Compound & Symmetry & Case & Functional & Remark & Result \\
\hline
MnLiNa$_2$H$_6$ & #164 & - & r²SCAN+rVV10 & - & E$_{form}$ -0.2 eV/atom \\
AlCdCuTe$_3$ & #8 & - & DFT-PBEsol & - & atomic volume 29 Å^3/atom \\
LaAgSeSO8 & P3m1 & +2.4% biaxial strain in the (0001) plane & DFT (r2SCAN) & - & atomic volume 16 Å^3/atom \\
Au6Sn5 & C2/c & +0.75% biaxial strain in the (001) plane & DFT (r2SCAN) & - & distance from Sn to its farthest first-shell neighbor 3.047 Å; strain along the (001) plane normal -3.568 % \\
C$_{11}$H$_6$ClO$_3$P & #2 & under 4.5 GPa & rVV10 & - & calculated band gap 2.0 eV \\
VTeSe & #164 & in the unit cell of SnTeSe & DFT (LDA) & - & average DOS within approximately ±0.4 eV of the Fermi level 1.161 states/eV per atom; spin polarization ratio near the Fermi energy 68.17 %; largest single-site spin moment (m$_{max}$) 1.761 Bohr magnetons \\
NiIrCrTa & #47 & - & DFT (LDA) & - & incompressibility 296 GPa \\
InCdBr$_3$ & #62 & - & DFT (r2SCAN) & - & calculated minimum direct energy gap 2.586 eV \\
AlMo$_2$N & #194 & +1% (11$\bar{2}$0) biaxial strain & DFT-PBEsol & - & calculated band gap 0.0 eV \\
SnMgPAs & #24 & - & DFT (LDA) & - & electron effective mass m* 0.08 m_e \\
NiV$_7$ & #139 & - & DFT (LDA) & - & calculated band gap 0.0 eV \\
V$_2$LiNaS$_4$ & #164 & in the unit cell of NaLiTa$_2$S$_4$ & DFT (r2SCAN) & - & incompressibility 58 GPa \\
Sr3Ag2Zn2P4 & P-3m1 & - & hybrid DFT (HSE06) & - & calculated band gap 0.0 eV \\
Ru$_2$MoB$_4$ & #71 & - & SevenNet-l3i5 (machine-learned potential) & - & atomic volume 9 Å^3/atom \\
GeAs$_2$Te$_4$ & #166 & ε = +2% along [11$\bar{2}$0], all other strain components zero & rev-vdW-DF2 & - & E(ε) − E(0) 3.162 meV/atom; longitudinal stress in uniaxial tension (+) or compression (−) 1.808 GPa \\
Al$_5$CoRu$_5$Nb & #119 & under 9 GPa & hybrid DFT (HSE06) & - & atomic volume 13 Å^3/atom \\
Ag$_2$Ba$_2$Te$_2$Se & #12 & - & vdW-DF-cx & doubtful & harmonic mean of the directional hole effective masses 0.384 m_e \\
CrMnB$_8$ & #10 & - & DFT-PBEsol & - & longitudinal sound velocity v$_l$ (polycrystalline) 11.87 km/s; polycrystalline transverse sound velocity 7.629 km/s; θ$_D$ from elastic constants 1294 K \\
BaTeWO6 & P3 & - & DD-r²SCANH & - & calculated minimum direct energy gap 5.383 eV \\
Sn$_2$BaO$_3$ & #15 & - & DFT-PBEsol & - & electron effective mass m* 0.66 m_e \\
TlAu$_4$Ca$_5$ & #123 & - & SevenNet-0 (machine-learned potential) & - & E$_{form}$ -0.7 eV/atom \\
OsRbCsO$_4$ & #82 & - & hybrid DFT (HSE06) & - & stiffness matrix element C33 17.92 GPa; stiffness matrix element C44 2.11 GPa; Poisson's ratio (Hill) 0.390 \\
TiPdNi2Ge2 & P4mm & - & hybrid DFT (HSE06) & - & E$_{form}$ -0.5 eV/atom \\
P$_4$Se$_3$ & #166 & - & r²SCAN+rVV10 & - & average DOS within approximately ±0.2 eV of the Fermi level 0.096 states/eV per atom \\
Al$_4$Ba & #139 & - & vdW-DF-C09 & without LO-TO splitting & maximum zone-center phonon frequency (no LO-TO splitting) 350 cm-1 \\
Mn5Ga2Ge & I-4m2 & - & DFT-PBEsol & not the ground state & average DOS within approximately ±0.4 eV of the Fermi level 1.035 states/eV per atom; largest single-site spin moment (m$_{max}$) 2.495 Bohr magnetons \\
C$_4$H$_4$O$_2$ & #4 & +2% (001) biaxial strain & rVV10 & - & E(ε) − E(0) 0.346 meV/atom; average in-plane stress (tensile positive) 0.268 GPa \\
FeCo3Ni4 & Immm & +1.6% biaxial strain in the (100) plane & DFT (r2SCAN) & - & atomic volume 11 Å^3/atom \\
IrRuSc$_4$ & #97 & under 4 GPa & DFT (LDA) & - & calculated band gap 0.0 eV \\
TiHfSi$_2$O$_8$ & #119 & - & vdW-DF2 & - & E$_{form}$ -3.1 eV/atom \\
CSe$_2$ & #205 & under 2 GPa & rVV10 & - & atomic volume 25 Å^3/atom \\
PtCoW$_2$Si$_2$ & #166 & - & MS-PBEl & doubtful: it includes the strain energy of another functional's geometry & E$_{form}$ 0.3 eV/atom \\